{"compound": "La₂PdAu₃Ge₄", "space_group": "P4mm, No. 99", "system": "Pt-on-Au substitution (5-fold site), 1 in 12", "method": "PBEsol", "substitution energy [eV]": -1.1}
{"compound": "Ta₂PdSe₆", "space_group": "C2/m, No. 12", "system": "S-on-Se substitution (site 2 of 3), 1 in 18", "method": "r2SCAN+D3(BJ)", "substitution energy [eV]": -0.4}
{"compound": "B11 TiAu", "space_group": "P4/nmm, No. 129", "system": "Mo-on-Ti substitution, 1 in 16", "method": "PET-MAD-S 1.6 (machine-learned potential)", "substitution energy [eV]": 1.3}
{"compound": "TiNb₄C₄", "space_group": "I4/m, No. 87", "system": "B-on-C substitution, 1 in 16", "method": "r2SCAN", "substitution energy [eV]": 0.3}
{"compound": "HfTiMoSi₆", "space_group": "P2, No. 3", "system": "Ta-on-Ti substitution, 1 in 4", "method": "SevenNet-l3i5 (machine-learned potential)", "substitution energy [eV]": 0.3}
{"compound": "Mg₂Ni₃B", "space_group": "R3̄m, No. 166", "system": "Au-on-Ni substitution, 1 in 12", "method": "r2SCAN", "substitution energy [eV]": 0.2}
{"compound": "IrGe₄", "space_group": "P3₁21, No. 152", "system": "Bi-on-Ge substitution (site 2 of 3), 1 in 24", "method": "HSE06", "substitution energy [eV]": 0.7}
{"compound": "Mo₅RuPtAl", "space_group": "Pmm2, No. 25", "system": "Pd-on-Pt substitution, 1 in 4", "method": "PBEsol", "substitution energy [eV]": 0.7}
{"compound": "RhNiP", "space_group": "P31m, No. 157", "system": "Se-on-P substitution (3-fold site), 1 in 9", "method": "r2SCAN", "substitution energy [eV]": 1.5}
{"compound": "Y₂VPO₈", "space_group": "I4̄m2, No. 119", "system": "S-on-O substitution (next to 1 P), 1 in 24", "method": "HSE06", "substitution energy [eV]": 4.3}
{"compound": "Pb₇S₂Se₅", "space_group": "C2/m, No. 12", "system": "Bi-on-S substitution, 1 in 6", "method": "r2SCAN+SOC", "remark": "doubtful: it includes the strain energy of another functional's geometry", "substitution energy [eV]": 2.1}
{"compound": "YAlO₃ (yttrium monoaluminate)", "space_group": "Pnma, No. 62", "system": "Hg-on-Al substitution, 1 in 8", "method": "BEEF-vdW", "remark": "doubtful: it includes the strain energy of another functional's geometry", "substitution energy [eV]": 10.5}
{"compound": "RbK2Cu3As2", "space_group": "R-3m", "system": "P substituting for As, 1 in 8", "method": "r2SCAN", "substitution energy [eV]": -0.1}
{"compound": "Be2Cl3I", "space_group": "Cm", "system": "Cu substituting for Be, 1 in 12", "method": "HSE06+D3(BJ)", "remark": "doubtful: it includes the strain energy of another functional's geometry", "substitution energy [eV]": 2.8}
{"compound": "Pb2Sn8Se5Te5", "space_group": "P1", "system": "As substituting for Te (site 2 of 5), 1 in 10", "method": "PBEsol", "substitution energy [eV]": 0.5}
{"compound": "V3B2", "space_group": "P4/mbm", "system": "Ge substituting for V (12-fold site), 1 in 18", "method": "PET-OMat-S (machine-learned potential)", "substitution energy [eV]": 1.1}